We ran EAM (force field) on Ag2CoAl3 intermetallic (No. 156) (remark: doubtful: it relaxed to a cell whose proportions differ from the given one's by over 8%) and found that its elastic tensor component C44 is 24.72 GPa, its Voigt-Reuss-Hill Poisson ratio ν_VRH is 0.357, its speed of sound (longitudinal, polycrystalline) is 4.987 km/s, its shear sound speed (polycrystalline) is 2.349 km/s and its Debye temperature (elastic) is 313.2 K.